DFT results

When the reaction Si-CH3 + HF → Si-F + CH4 of one molecule with one Si-CH3 bond in methylated silica glass (SiCOH) with three Si atoms per methyl group (simulation cell Si30C10O55H30) (attack on Si bonded to 3 O and 1 C, cleaving one 1.83 Å bond to C that carries 3 H and 1 Si, at 110°, 111° and 112° to that bond, site chosen for low product energy) is calculated with r2SCAN+rVV10 (remark: the glass is a bond-switching model), the ZPE correction to the energy of the reactant complex (relative to the isolated molecule and pristine glass) is 0.09 eV, the transition-state ΔZPE with respect to the free molecule and the bare glass is -0.03 eV and the vibrational zero-point term in the reaction energy (starting from the free molecule and the gas-free glass, ending with the by-product as free gas) is 0.03 eV. When the reaction Ge-S + H2O → Ge-OH + H-S of one molecule with one Ge-S bond in GeS2 (amorphous) (attack at the Ge of one GeS4 unit, 2.26 Å bond taken as typical, leaving S shared by 2 Ge with a bridging angle of 82°) is calculated with r2SCAN+rVV10 (remark: a learned potential made the glass), the ZPE correction to the energy of the reactant complex (relative to the isolated molecule and pristine glass) is 0.08 eV, the transition-state ΔZPE with respect to the free molecule and the bare glass is 0.06 eV and the ΔE_ZPE for the reaction (starting from the free gas and the empty glass) is 0.02 eV. We ran r2SCAN+rVV10 on the reaction P-O + HF → P-F + H-O of one molecule with one P-O bond in phosphosilicate glass with one P to eight Si (modelled as Si32P4O74) (at one 1.58 Å bond picked for a low transition state, with the attacked P bonded to 4 O, and the leaving O to 1 P and 1 Si at an angle of 137° to the bond) (remark: the glass is a bond-switching model) and found that its ZPE correction to the energy of the reactant complex (relative to the isolated molecule and pristine glass) is 0.08 eV and its ΔE_ZPE for the reaction (starting from the free gas and the empty glass) is 0.11 eV. We ran r2SCAN+rVV10 on the reaction Ge-O + H2O → Ge-OH + H-O of one molecule with one Ge-O bond in GeO2 (amorphous) (attack at the Ge of one GeO4 unit, 1.76 Å bond taken as typical, leaving O shared by 2 Ge with a bridging angle of 126°) (remark: a learned potential made the glass; other bonds change too) and found that its ZPE correction to the energy of the reactant complex (relative to the isolated molecule and pristine glass) is 0.12 eV and its ΔE_ZPE for the reaction (starting from the free gas and the empty glass) is 0.12 eV.